We ran r²SCAN+SOC on B19 PdTi (+0.5% [001] uniaxial strain) and found that its N(E) within ~0.2 eV of E<sub>F</sub> is 1.032 states/eV per atom and its average Fermi velocity is 3.227 10⁵ m/s.
When tetragonal InPt<sub>6</sub>Ti (P4/mmm, No. 123) (lattice fixed to that of CaTiPt<sub>6</sub>) is calculated with PBEsol, the N(E) within ~0.2 eV of E<sub>F</sub> is 0.547 states/eV per atom.
When monoclinic Hf<sub>2</sub>S<sub>3</sub>Se<sub>3</sub>Ta (Cm, No. 8) is calculated with mBEEF, the N(E) within ~0.2 eV of E<sub>F</sub> is 0.319 states/eV per atom.
We ran MS-PBEl on hexagonal IrSb<sub>2</sub>Zr<sub>6</sub> (P-62m, No. 189) (under biaxial strain of -2.4% in the (0001) plane) and found that its N(E) within ~0.2 eV of E<sub>F</sub> is 0.935 states/eV per atom.
When TaSiCSn (Pmm2) is calculated with r2SCAN (remark: doubtful), the N(E) within ~0.2 eV of E<sub>F</sub> is 0.592 states/eV per atom.
We ran PBEsol on tetragonal palladium(II) fluoride (PdF<sub>2</sub>) (P4<sub>2</sub>/mnm, No. 136) (lattice fixed to that of NiF<sub>2</sub>) and found that its N(E) within ~0.2 eV of E<sub>F</sub> is 0.667 states/eV per atom.
When orthorhombic Ag<sub>6</sub>AsAu<sub>2</sub> (Immm, No. 71) (lattice fixed to that of Au<sub>2</sub>Ag<sub>6</sub>Sb) is calculated with PBEsol (remark: doubtful), the N(E) within ~0.2 eV of E<sub>F</sub> is 0.331 states/eV per atom.
When WTiPt2 (Cmmm) is calculated with r2SCAN, the N(E) within ~0.2 eV of E<sub>F</sub> is 0.562 states/eV per atom, the average Fermi velocity is 4.762 10⁵ m/s, the G<sub>H</sub> is 137.6 GPa, the Young's modulus (Voigt–Reuss–Hill average) is 352.9 GPa, the Hill-averaged Poisson ratio is 0.282 and the longitudinal sound speed in the polycrystalline material is 5.170 km/s.
When tetragonal MoNTa (P4/nmm, No. 129) is calculated with r2SCAN, the N(E) within ~0.2 eV of E<sub>F</sub> is 0.257 states/eV per atom.
We ran optB86b-vdW on rhombohedral AsSb<sub>2</sub>Se<sub>4</sub> (R-3m, No. 166) (lattice fixed to that of AsSb<sub>2</sub>Te<sub>4</sub>) (remark: doubtful: a control may not isolate what it is meant to, or may not be quite as described) and found that its N(E) within ~0.2 eV of E<sub>F</sub> is 0.345 states/eV per atom.
We ran r2SCAN on tetragonal AlRu<sub>5</sub>Ti<sub>4</sub> (P4/mmm, No. 123) (+1.2% [100] uniaxial strain) and found that its N(E) within ~0.2 eV of E<sub>F</sub> is 0.229 states/eV per atom, its strain energy E<sub>s</sub> is 2.212 meV per atom and its uniaxial tensile stress (negative in compression) is 4.592 GPa.
We ran PBEsol on hexagonal Cu<sub>3</sub>Sn (P6<sub>3</sub>/mmc, No. 194) (remark: doubtful) and found that its N(E) within ~0.2 eV of E<sub>F</sub> is 0.288 states/eV per atom.
When orthorhombic C<sub>2</sub>Hf<sub>2</sub>NV (Imm2, No. 44) is calculated with HSE06, the N(E) within ~0.2 eV of E<sub>F</sub> is 0.296 states/eV per atom.
We ran vdW-DF-cx on tetragonal MoZr<sub>8</sub> (I4/mmm, No. 139) and found that its N(E) within ~0.2 eV of E<sub>F</sub> is 1.621 states/eV per atom.
When rhombohedral As<sub>2</sub>PbSn (R3m, No. 160) ([11-20]–[1-100] shear strain: +3.6%) is calculated with rVV10, the N(E) within ~0.2 eV of E<sub>F</sub> is 0.556 states/eV per atom, the average Fermi velocity is 6.729 10⁵ m/s, the strain energy E<sub>s</sub> is 2.499 meV per atom and the shear component of the stress tensor is 0.792 GPa.
When cubic GeNi<sub>7</sub> (Fm-3m, No. 225) is calculated with r2SCAN, the N(E) within ~0.2 eV of E<sub>F</sub> is 0.871 states/eV per atom, the spin polarization near E<sub>F</sub> is -63.22 % and the max. atomic spin moment m<sub>s</sub> is 0.863 μ_B.
When trigonal AuCo<sub>2</sub>InSn<sub>4</sub> (P-3m1, No. 164) is calculated with SOGGA, the N(E) within ~0.2 eV of E<sub>F</sub> is 0.590 states/eV per atom.
When Co2Pt2NiAl5 (Amm2) is calculated with PBEsol, the N(E) within ~0.2 eV of E<sub>F</sub> is 0.504 states/eV per atom, the spin polarization near E<sub>F</sub> is 3.27 % and the max. atomic spin moment m<sub>s</sub> is 0.363 μ_B.
We ran r2SCAN on tetragonal Ni<sub>7</sub>W (I4/mmm, No. 139) and found that its N(E) within ~0.2 eV of E<sub>F</sub> is 0.982 states/eV per atom.
We ran PBEsol on monoclinic CdCuO<sub>4</sub>Zn<sub>2</sub> (P2/m, No. 10) (under an applied pressure of 4 GPa) and found that its N(E) within ~0.2 eV of E<sub>F</sub> is 0.451 states/eV per atom.
We ran r2SCAN on monoclinic Ba<sub>3</sub>MoSe<sub>6</sub> (C2/m, No. 12) and found that its N(E) within ~0.2 eV of E<sub>F</sub> is 0.322 states/eV per atom.
We ran LAK on hexagonal P<sub>2</sub>S<sub>2</sub>SiV<sub>2</sub> (P-6m2, No. 187) and found that its N(E) within ~0.2 eV of E<sub>F</sub> is 0.432 states/eV per atom.
We ran SCAN on tetragonal Al<sub>3</sub>PtRu<sub>2</sub> (P4/mmm, No. 123) and found that its N(E) within ~0.2 eV of E<sub>F</sub> is 0.443 states/eV per atom.
When monoclinic AgBiNi<sub>3</sub>Sb<sub>2</sub> (Cm, No. 8) (under uniaxial strain of +1.5% in the [001] direction, other dimensions fixed) is calculated with r2SCAN, the N(E) within ~0.2 eV of E<sub>F</sub> is 0.426 states/eV per atom, the strain energy E<sub>s</sub> is 1.953 meV per atom and the uniaxial tensile stress (negative in compression) is 2.312 GPa.
When tetragonal Co<sub>2</sub>Si<sub>2</sub>Y (I4/mmm, No. 139) (under an applied pressure of 10 GPa) is calculated with HSE06, the N(E) within ~0.2 eV of E<sub>F</sub> is 0.220 states/eV per atom.
We ran r²SCAN-L on orthorhombic dichromium carbide (Cr<sub>2</sub>C) (Pnnm, No. 58) and found that its N(E) within ~0.2 eV of E<sub>F</sub> is 0.933 states/eV per atom.
We ran r2SCAN on trigonal BaLaP<sub>2</sub>Pd<sub>2</sub> (P-3m1, No. 164) (under biaxial strain of -2.4% in the (0001) plane) and found that its N(E) within ~0.2 eV of E<sub>F</sub> is 0.249 states/eV per atom, its strain energy E<sub>s</sub> is 18.50 meV per atom and its direction-averaged in-plane stress σ<sub>ip</sub> (positive for tension) is -5.513 GPa.
When monoclinic ordered FeTe<sub>0.5</sub>Se<sub>0.5</sub>S (Pm, No. 6) (under an applied pressure of 4 GPa) is calculated with LAK, the N(E) within ~0.2 eV of E<sub>F</sub> is 0.088 states/eV per atom.
We ran PBEsol on γ-MoC (P-6m2) and found that its N(E) within ~0.2 eV of E<sub>F</sub> is 0.213 states/eV per atom, its average Fermi velocity is 5.672 10⁵ m/s, its G<sub>H</sub> is 255.4 GPa, its Young's modulus (Voigt–Reuss–Hill average) is 623.3 GPa, its C<sub>11</sub> is 649.4 GPa and its C<sub>12</sub> is 229.4 GPa.
When Ca2PdAu3In2 (P3m1) (at 1 GPa) is calculated with r²SCAN+SOC, the N(E) within ~0.2 eV of E<sub>F</sub> is 0.455 states/eV per atom.
When PtCoNi4 (Pmmm) is calculated with LDA, the N(E) within ~0.2 eV of E<sub>F</sub> is 1.304 states/eV per atom, the spin polarization near E<sub>F</sub> is -65.84 % and the max. atomic spin moment m<sub>s</sub> is 1.766 μ_B.
We ran HSE06 on Ge2Si5C (P3m1) and found that its N(E) within ~0.2 eV of E<sub>F</sub> is 0.037 states/eV per atom.